r2SCAN+rVV10 predicts that F10Hg3O4STa2 (space group Fdd2, #43) has a mercury 5d occupation number per atom of 9.9, a VBM-referenced center of mass of the occupied Hg 5d partial DOS of -4.78 eV, a tantalum 5d occupation number per atom of 2.1, a VBM-referenced center of mass of the occupied Ta 5d partial DOS of -5.78 eV, a sulfur 3p occupation number per atom of 1.2 and a VBM-referenced center of mass of the occupied S 3p partial DOS of -7.56 eV.
DFT-r2SCAN gives AuCdEu (space group Pnma, #62) a europium 5d occupation number per atom of 1.9, an EF-referenced center of mass of the occupied Eu 5d partial DOS of -2.66 eV, a europium 4f occupation number per atom of 6.9, an EF-referenced center of mass of the occupied Eu 4f partial DOS of -0.39 eV, a gold 5d occupation number per atom of 9.7 and an EF-referenced center of mass of the occupied Au 5d partial DOS of -4.80 eV.
r2SCAN+rVV10 gives AlSe2Y3 (space group Immm, #71) an yttrium 4d occupation number per atom of 2.1, an EF-referenced center of mass of the occupied Y 4d partial DOS of -2.79 eV, an aluminum 3p occupation number per atom of 2.4, an EF-referenced center of mass of the occupied Al 3p partial DOS of -1.20 eV, a selenium 4p occupation number per atom of 4.6 and an EF-referenced center of mass of the occupied Se 4p partial DOS of -4.56 eV.
DFT-r2SCAN predicts that Ca2MnNi4As3 (space group P-4m2) has a manganese 3d occupation number per atom of 5.6, an EF-referenced center of mass of the occupied Mn 3d partial DOS of -3.19 eV, a nickel 3d occupation number per atom of 8.9, an EF-referenced center of mass of the occupied Ni 3d partial DOS of -2.06 eV, an arsenic 4s occupation number per atom of 1.7 and an EF-referenced center of mass of the occupied As 4s partial DOS of -11.98 eV.